DFT results

Within PBEsol, Pb$_{5}$SeTe$_{4}$ (space group C2/m) is found to have a G$_{VRH}$ of 27.42 GPa, an E$_{VRH}$ of 68.69 GPa, a ν$_{VRH}$ of 0.253, a speed of sound (longitudinal, polycrystalline) of 3.150 km/s and a polycrystalline transverse sound velocity of 1.813 km/s.